DFT results

Task: estimate the r2SCAN+rVV10 result for monoclinic WV3Se8 (Cm).
Answer: theoretical band gap 0.00 eV

Q: What does rev-vdW-DF2 give for a (101)-oriented tetragonal SrCa2Au3 surface (P4/mmm) (10.3 Å film)?
A: The theoretical band gap is 0.00 eV.

Q: What does HISS give for SrI2 (R-3m)?
A: The theoretical band gap is 5.17 eV.

Task: estimate the LDA result for tetragonal Zr4NS (I41md).
Answer: theoretical band gap 0.00 eV